Calculated properties

compound  symmetry  theory  result
Ag<sub>2</sub>CdGeS<sub>4</sub> (010)  Pmn2<sub>1</sub>  r²SCAN+rVV10  ionization potential 5.7 eV
Li<sub>3</sub>Cu(SO<sub>4</sub>)<sub>2</sub>·2H<sub>2</sub>O  P1  r2SCAN meta-GGA  volume 10 Å³/atom
CdPRaSe<sub>2</sub>Sm  Pnma  r2SCAN meta-GGA  electronic permittivity by r2SCAN 7.76
Ca<sub>2</sub>O<sub>8</sub>TeW  P2/c  r2SCAN meta-GGA  computed band gap 3.3 eV
AsKSiTe  P2<sub>1</sub>/c  HSE06 hybrid DFT  computed least direct gap 2.47 eV; computed band gap with spin-orbit coupling 2.12 eV
CdClHO (11-20)  P-3m1  r²SCAN+rVV10  semilocal ionisation energy 6.79 eV; semilocal electron affinity 4.23 eV
Lu<sub>2</sub>S<sub>2</sub>Se  P3<sub>1</sub>21  r²SCAN+rVV10  bulk modulus 79 GPa
AlHf<sub>3</sub>  I4/mmm  r2SCAN meta-GGA  computed band gap 0.0 eV